Computed values

compound & space group & case & method & remark & energy of substitution [eV] \\
\hline
Pb2Sn4Se5Te & P3m1 & In substituting for Sn (site 2 of 4), 1 in 12 & DFT (LDA) & doubtful: it includes the strain energy of another functional's geometry & 0.0 \\
Sc3Pd2Zn7 & No. 12 & Cd incorporated on the Pd sublattice, 1 out of 6 & DFT-r2SCAN & - & 0.9 \\
Cu2ZnSnO4 & C2/m & Al substituting for Zn, 1 in 4 & DFT-PBEsol & - & -2.9 \\
Al3P2As & P21 & Si substituting for P (site 2 of 2), 1 in 16 & SevenNet-0 (machine-learned potential) & - & 1.7 \\
MnAl12 & Im-3 & Ta substituting for Mn, 1 in 4 & DFT (LDA) & doubtful: it includes the strain energy of another functional's geometry & 0.7 \\
CaY2Pd & No. 123 & Sc incorporated on the Y sublattice, 1 out of 16 & SOGGA & - & 0.1 \\
Ag2CdSiS3Se & No. 8 & Sb incorporated on the Se sublattice, 1 out of 4 & DFT-r2SCAN & - & 1.8 \\
Sc4In2AlN7 & No. 12 & Ti incorporated on the Sc sublattice (site 2 of 2), 1 out of 8 & DFT-PBEsol & - & 0.8 \\